K2ReICl5 in I4mm, no. 107 by RPBE (remark: doubtful) => harmonic mean of the directional hole effective masses 1.881 m₀
Pb4SSeTe2 in C2/m, no. 12 by DFT-PBEsol => computed bandgap energy 0.4 eV
HfTiSi2O8 in P1, no. 1 by DFT-PBE (remark: doubtful) => V/N 20 Å³/atom
InGa2N3 in P3m1, no. 156, Ge-for-Ga substitution (Ge_Ga) (site 3 of 4), on 1 of 12 sublattice sites by DFT-PBEsol (remark: doubtful) => substitution energy 1.3 eV